Within r2SCAN+rVV10, Pca2₁ ZrO2 with 3.12% Sr on cation sites, compensated by vacancies on 1.56% of O sites ((111) film, biaxial strain ε = +2%, one quasi-random cation arrangement in a Zr31SrO63 cell) (remark: not checked against measurements) is found to have an average clamped static dielectric constant of 28.0, a film k value (static, out-of-plane, fixed strain) of 27.2, a mean electronic dielectric constant of 4.98, a static k value along the long a-axis at fixed strain of 22.9, a constant-strain static dielectric constant, b-axis component of 29.3 and a polar-axis (c) static dielectric constant, strain-clamped of 31.7.

gaseous AlPhCl⁺ (singlet, cation of: chloro(phenyl)aluminium) was studied in ωB97X-D3(BJ), where its distance from the aluminum centre to a ligand carbon atom equals 1.877 angstrom, its Al–Cl interatomic distance equals 2.011 angstrom and its carbon–aluminum–chlorine angle equals 180 °.

an antipolar Pbca Hf0.5Zr0.5O2 (211) slab in vacuum (5 cation layers) (indices in the a, b, c = 10.0, 5.2, 5.1 Å setting, Hf/Zr alternating plane by plane, after adsorption of 4 H2O per side per 90 Å² cell) was studied in one-shot HSE06 on r2SCAN+rVV10 orbitals and geometries (remark: the same calculation in r2SCAN+rVV10 missed its lab check), where its E_surf (mean of both faces, relative to the crystal and free H2O at 0 K) equals 0.36 J/m2 and its integral adsorption energy per H2O, starting from the uncovered film (negative for exothermic uptake) equals -1.169 eV.

Y-substituted wurtzite GaN (16.7% cation-site substitution) ((0001) film, in-plane biaxial strain 0%, a single quasi-random Ga40Y8N48 configuration, best (lowest) unconstrained path found for reversing P in 48 f.u.) was studied in r2SCAN+rVV10, where its volume per cation at the transition state equals 25.00 Å³, its lattice parameter ratio c/a of the transition-state structure equals 1.630 and its theoretical bandgap energy (at the transition state) equals 2.02 eV.

Within r²SCAN, a Si DB backed by three C atoms near the interface of SiO2 with the polar faces of 4H-SiC, interface model 3 (0.6 Å into the 4H-SiC from interface 1, the Si face, (0001), of 4H-SiC against SiO2, total charge +1, reaction: Si-H → bare Si + H in a nearby bond) (remark: one path at one site in one model; the bonds that change differ from those named; only H's modes are counted; the same calculation in HSE06 missed its lab check) is found to have a ΔE_ZPE‡ (forward, H) of -0.082 eV, a zero-point correction to the forward migration or reaction barrier for ²H of -0.058 eV, a zero-point vibrational energy correction to the reverse activation barrier, ordinary hydrogen (¹H) of -0.139 eV, a ΔE_ZPE,rev (D) of -0.098 eV, a reaction-energy shift from zero-point motion for ¹H of 0.057 eV and a zero-point energy contribution to ΔE of reaction, with deuterium of 0.040 eV.

Within CCSD(T)//ωB97X-D3(BJ), the gas-phase dissociative electron attachment e⁻ + TiCpH3 → TiH3⁻ + Cp (remark: not checked against measurements; some of this molecule's thresholds have a large triples correction) is found to have a thermodynamic threshold (T = 0 K) of 3.16 eV.

A Ga atom (bonded to 4 O at 1.80 to 1.90 Å) in amorphous oxide with a metal composition of In:Ga:Zn = 2:2:1 (quenched, defect-free, sample ID 5) was studied in HSE06 on r2SCAN geometries (remark: such values missed their lab check; a learned potential made the glass), where its quadrupole interaction constant C_Q of the ⁷¹Ga nucleus equals 28.5 MHz.

intermetallic AuGa2 (space group Fm-3m) was studied in RPBE + Boltzmann transport with electron-phonon scattering (remark: the same calculation in r2SCAN missed its lab check), where its ρph(295 K) equals 11.8 uOhm cm and its electron mean free path at 295 K, ρλ/ρph equals 8.90 nm.

Within PBE0-D3(BJ)/SMD//B3LYP-D4, the aqueous cleavage of the Si-Si bond of Si(SiH3)(OH)2-SiH3 (a cluster model of silicon) by H3PO4 (3 further explicit waters, etchant at 1 mol/L, direct path with no adduct) (remark: this method missed its lab check) is found to have an activation free energy at 25 °C (largest rise from the reactants or any earlier minimum) of 89.5 kJ mol⁻¹ and a lg(k/s⁻¹) per bond from Eyring theory at 25 °C and c(etchant) = 1 mol/L of -2.9.

half-Heusler MgNiBi (space group F-43m) (r2SCAN structure) was studied in r2SCAN + SOC + Boltzmann transport with a constant mean free path (remark: the same calculation in r2SCAN missed its lab check), where its Hall carrier concentration nH at 295 K (from the magnitude of the mean RH) equals 2.54 ×10²² cm⁻³ and its μH/λ at 295 K (mean free path λ in nm) equals 1.93 cm²/Vs.

Within binary-encounter-Bethe (BEB) theory on Hartree-Fock orbitals with an ωB97M-V threshold, gaseous Sn(OMe)3 (name: trimethoxotin) (remark: not checked against measurements) is found to have a maximum total electron-impact ionization cross section of 16.1 Å² and an electron energy E_max at peak ionization cross section of 82 eV.

A top Ni atom (originally bonded to 5 O) carrying 1 Me2amd (the surface has 1 H on its O atoms; Me2amd = N,N'-dimethylacetamidinate) on clean NiO(100) (1.38 nm² supercell) was studied in r2SCAN+rVV10, where its Bader charge of the Ni atom equals 1.24 e, its total Bader charge on the ligands equals -0.58 e, its outward relaxation of the Ni atom equals 0.13 angstrom, its bond length from the Ni atom to its nearest bonded surface atom equals 2.05 angstrom and its Nb(Ni–surface), remaining equals 4.

An O atom (bonded to 4 In; 2.67 Å from the defect) at an O vacancy holding two H (charge 0; as two H on metals; the missing O was bonded to 3 In and 1 Ga; nearest metals In at 2.2 Å, In at 2.2 Å, In at 2.2 Å, Ga at 2.3 Å and In at 3.1 Å) in amorphous oxide with a metal composition of In:Ga:Zn = 4:1:1 was studied in r²SCAN (remark: such values missed their lab check; a learned potential made the glass), where its ¹⁷O NMR quadrupolar coupling parameter C_Q equals -2.06 MHz and its EFG asymmetry parameter η equals 0.54.

Within HSE06 on r2SCAN geometries, an O atom (of a hydroxyl; neighbours In at 2.16 Å (which has 6 O), In at 2.20 Å (5 O), Ga at 2.26 Å (6 O); H at 0.989 Å; 0.99 Å from the defect) at interstitial H (charge +1; as a hydroxyl; nearest metals Ga at 2.3 Å, In at 2.5 Å, In at 2.5 Å, Ga at 2.7 Å and Ga at 2.9 Å) in amorphous InGaO_x (In/Ga = 1/2) (remark: such values missed their lab check; a learned potential made the glass) is found to have a ¹⁷O NMR quadrupolar coupling parameter C_Q of -5.09 MHz and an EFG asymmetry parameter η of 0.86.

Within PBEsol + Boltzmann transport with a constant mean free path, Chevrel phase Mo6LiSe8 (r2SCAN-optimized geometry) (remark: the same calculation in r2SCAN missed its lab check; the mean Hall coefficient's sign depends on the scattering that is assumed) is found to have a Hall carrier concentration nH at 295 K (from the magnitude of the mean RH) of 3.51 ×10²² cm⁻³ and a μH/λ at 295 K (mean free path λ in nm) of 0.425 cm²/Vs.

Fe on Ga's site in wurtzite GaN (space group P63mc) (charge -1, spin 2, about Cs symmetry, nucleus: Ga with 4 N at 1.92 to 1.96 Å, 3.15 Å from the atom with the most spin) was studied in HSE (remark: the isotropic part lacks core polarization), where its gallium-69 hyperfine parameter along the principal axis of weakest coupling equals 8.59 MHz, its intermediate-magnitude principal value of the ⁶⁹Ga hyperfine tensor equals 9.46 MHz and its ⁶⁹Ga principal hyperfine coupling constant (largest in magnitude) equals 11.2 MHz.

Within LAK on r2SCAN geometries, a Ga atom (bonded to 4 O; 3.67 Å from the defect) at interstitial H (charge +1; as a hydroxyl; nearest metals Ga at 2.4 Å, In at 2.6 Å, In at 2.6 Å, Zn at 2.7 Å and Zn at 2.9 Å) in amorphous oxide with a metal composition of In:Ga:Zn = 1:3:6 (remark: such values missed their lab check; a learned potential made the glass) is found to have a quadrupole interaction constant C_Q of the ⁷¹Ga nucleus of 24.3 MHz.

Within HSE06 ΔSCF on r2SCAN geometries, a Ga atom (neighbours O at 1.84, 1.89 and 1.90 Å; H at 1.56 Å; nearest metal Ga at 3.03 Å; 1.56 Å from the defect) at an O vacancy holding one H (charge +1; as H on metal; the missing O was bonded to 3 Ga; nearest metals Ga at 1.9 Å, Ga at 2.2 Å, Ga at 2.3 Å, Ga at 3.3 Å and Ga at 3.7 Å) in amorphous Ga2O3 (remark: not checked against measurements; a learned potential made the glass; without the cell's charged background, about 0.2 eV higher per unit of positive charge) is found to have a gallium 2p core-level binding energy minus its mean value in the film without defects of 0.25 eV.

Within r²SCAN, the Σ3 (55-1)/(117)[1-10] asymmetric tilt grain boundary in diamond-cubic Si (remark: not checked against measurements; may not be converged; may depend on the cell's size) is found to have a work of separation of the interface of 2.60 J/m2.

Within harmonic transition-state theory on RPBE//rev-vdW-DF2, the surface reaction AlHCl_ads → AlH_ads + Cl_ads on single-crystal Co(0001) (remark: the saddle is mainly another motion than the bond's breaking) is found to have a 200 °C forward rate constant, log10(k/s⁻¹) of 11.9, a 300 °C forward rate constant, log10(k/s⁻¹) of 12.0, a 400 °C forward rate constant, log10(k/s⁻¹) of 12.0 and a log10(k_rev/s⁻¹) at 300 °C, per site at unit coverages of 11.1.

Within DFT-LDA, P6_3mc AlN (+2% biaxial strain in the (0001) plane of the film) (remark: the same calculation in r2SCAN+rVV10 missed its lab check) is found to have a high-frequency relative permittivity ε∞ perpendicular to c of 4.51 and an ε∞ parallel to c of 4.69.

Within r2SCAN+rVV10, zinc- and niobium-codoped wurtzite GaN, with 33.3% and 16.7% of cation sites occupied, respectively (cell and ions relaxed to zero stress, single Ga24Zn16Nb8N48 SQS cell) is found to have an average effective coordination number of N of 3.9 and an average length of bonds to N of 1.972 angstrom.

the surface reaction CH3CH2CHCH2_ads → CH3CHCHCH2_ads + H_ads on single-crystal Ir(211) was studied in harmonic transition-state theory on r2SCAN+rVV10//rev-vdW-DF2 (remark: the same calculation in rev-vdW-DF2 missed its lab check on barriers), where its 200 °C forward rate constant, log10(k/s⁻¹) equals 12.5, its 300 °C forward rate constant, log10(k/s⁻¹) equals 12.6, its 400 °C forward rate constant, log10(k/s⁻¹) equals 12.6, its log10(k_rev/s⁻¹) at 300 °C, per site at unit coverages equals 2.9 and its base-10 logarithm of the reactive sticking coefficient at 300 °C equals 0.0.

the gas-phase dissociative electron attachment e⁻ + FeCpH(CO)2 → FeCp(CO)2 + H⁻ was studied in B2GP-PLYP-D3(BJ)//ωB97X-D3(BJ) (remark: not checked against measurements; spin-contaminated), where its thermodynamic threshold (T = 0 K) equals 2.54 eV.